DFT results

one Ag atom on free-standing monolayer h-BN with a single N vacancy, where it lands from above, in a periodic sheet of 71 atoms by HSE06+rVV10 on r2SCAN+rVV10 geometries => E_HOMO vs. vacuum level on the side with the atom -4.76 eV, lowest unoccupied eigenvalue aligned to the electrostatic vacuum potential on the atom's side -2.05 eV
single K adatom on freestanding single-layer h-BN with an B-centred tetravacancy (central B and its three neighbours removed), initial adsorption site, periodic layer of 68 atoms per supercell by r2SCAN+rVV10 => E_HOMO vs. vacuum level on the side with the atom -2.04 eV, lowest unoccupied eigenvalue aligned to the electrostatic vacuum potential on the atom's side -1.72 eV
single Hf adatom on freestanding single-layer h-BN with an B-centred tetravacancy (central B and its three neighbours removed), initial adsorption site, periodic layer of 68 atoms per supercell by r2SCAN+rVV10 => E_HOMO vs. vacuum level on the side with the atom -3.81 eV, lowest unoccupied eigenvalue aligned to the electrostatic vacuum potential on the atom's side -2.71 eV
single Pd adatom on free-standing pristine monolayer 1H-MoS2 under 6% biaxial tensile strain, initial adsorption site, periodic layer of 81 atoms per supercell by HSE06+rVV10 on r2SCAN+rVV10 geometries => E_HOMO vs. vacuum level on the side with the atom -5.90 eV, lowest unoccupied eigenvalue aligned to the electrostatic vacuum potential on the atom's side -5.09 eV
single W atom on suspended h-BN monolayer with a tetravacancy centred on one N whose 6 edge atoms are each terminated by one H, initial adsorption site, periodic layer of 74 atoms per supercell by r2SCAN+rVV10 => E_HOMO vs. vacuum level on the side with the atom -4.42 eV, lowest unoccupied eigenvalue aligned to the electrostatic vacuum potential on the atom's side -2.32 eV
single Sn atom on free-standing ML 1T-SnS2 with a top-bottom S vacancy pair at the shortest possible separation, initial adsorption site, periodic layer of 46 atoms per supercell by HSE06+rVV10 on r2SCAN+rVV10 geometries => E_HOMO vs. vacuum level on the side with the atom -5.97 eV, lowest unoccupied eigenvalue aligned to the electrostatic vacuum potential on the atom's side -4.56 eV
single K atom on freestanding monolayer 1H-WS2 with one W and its six coordinating S atoms removed, initial adsorption site, periodic layer of 74 atoms per supercell by HSE06+rVV10 on r2SCAN+rVV10 geometries => E_HOMO vs. vacuum level on the side with the atom -5.51 eV, lowest unoccupied eigenvalue aligned to the electrostatic vacuum potential on the atom's side -4.74 eV
one Ru atom on free-standing monolayer h-BN with a divacancy, where it lands, in a periodic sheet of 70 atoms by HSE06+rVV10 on r2SCAN+rVV10 geometries => E_HOMO vs. vacuum level on the side with the atom -5.59 eV, lowest unoccupied eigenvalue aligned to the electrostatic vacuum potential on the atom's side -3.01 eV
one Co atom on free-standing pristine monolayer h-BN, at 2% biaxial tension, initial adsorption site, periodic layer of 72 atoms per supercell by r2SCAN+rVV10 => E_HOMO vs. vacuum level on the side with the atom -3.96 eV, lowest unoccupied eigenvalue aligned to the electrostatic vacuum potential on the atom's side -2.12 eV
single Sn atom on free-standing ML 1T-HfS2 with a top-bottom S vacancy pair at the shortest possible separation, initial adsorption site, periodic layer of 46 atoms per supercell by HSE06+rVV10 on r2SCAN+rVV10 geometries (remark: the spin state depends on the k-mesh) => E_HOMO vs. vacuum level on the side with the atom -5.08 eV, lowest unoccupied eigenvalue aligned to the electrostatic vacuum potential on the atom's side -4.80 eV
one Ir atom on free-standing monolayer 1H-MoTe2 with one Mo vacancy, where it lands, in a periodic sheet of 62 atoms by r2SCAN+rVV10 => E_HOMO vs. vacuum level on the side with the atom -4.74 eV, lowest unoccupied eigenvalue aligned to the electrostatic vacuum potential on the atom's side -4.35 eV
Pd adatom on free-standing h-BN monolayer containing a four-atom nanopore (one N and its three nearest neighbours) with O in place of its 6 rim atoms, initial adsorption site, periodic layer of 68 atoms per supercell by HSE06+rVV10 on r2SCAN+rVV10 geometries => E_HOMO vs. vacuum level on the side with the atom -3.30 eV, lowest unoccupied eigenvalue aligned to the electrostatic vacuum potential on the atom's side -1.26 eV